Computed values

Q: What does rev-vdW-DF2 give for Ru(tmm) adsorbed on Ru(0001) precovered with 11.8 O per nm² (1.02 nm² cell, tmm: trimethylenemethane) (remark: this method missed its lab check on clean surfaces; it binds differently on the clean surface)?
A: The shift in adsorption energy vs. the clean surface (positive if weaker) is 1.29 eV.